{"compound": "intermetallic Rh₂AgZn₃(101) slab", "space_group": "P4/mmm", "system": "film 11.5 angstroms in thickness", "method": "HISS", "calculated band gap [eV]": 0.00}
{"compound": "intermetallic Au₄Ag₂CdSn₂", "space_group": "Cm", "method": "HSE06 hybrid DFT", "calculated band gap [eV]": 0.00}
{"compound": "MgHf4InN2", "space_group": "P-6m2", "system": "(11-20) surface, 6.4 Å film", "method": "GGA-PBEsol", "calculated band gap [eV]": 0.00}
{"compound": "barium tin sulfide BaSnS₃", "space_group": "Pnma", "system": "(010) facet, film 7.9 angstroms in thickness", "method": "HSE06 hybrid DFT", "calculated band gap [eV]": 2.43}
{"compound": "ZnBe₃Te₂S₂", "space_group": "Cmm2", "method": "B1WC", "calculated band gap [eV]": 2.18}
{"compound": "intermetallic BaCa₃Sr₄Cd₈", "space_group": "R3m", "method": "HISS", "calculated band gap [eV]": 0.00}
{"compound": "Ge₅SSe₃Te", "space_group": "R3m", "method": "HSE06 hybrid DFT", "calculated band gap [eV]": 0.51}
{"compound": "lithium strontium selenide Li₂SrSe₂", "space_group": "P3̄m1", "system": "(112̄0) facet, film 10.7 angstroms in thickness", "method": "HSE12s", "calculated band gap [eV]": 3.53}
{"compound": "Al3In5O12", "space_group": "Imm2", "method": "HSEsol", "calculated band gap [eV]": 2.62}
{"compound": "titanium molybdenum silicide TiMoSi₄", "space_group": "C2/m", "system": "(001) facet, film 7.1 angstroms in thickness", "method": "HSE03", "calculated band gap [eV]": 0.00}
{"compound": "LiCN(110) slab", "space_group": "Pnma", "system": "film 10.1 angstroms in thickness", "method": "PBEsol+D3", "calculated band gap [eV]": 5.30}
{"compound": "copper cadmium tin telluride Cu₂CdSnTe₄", "space_group": "Fmm2", "method": "HSE06 hybrid DFT", "calculated band gap [eV]": 0.66}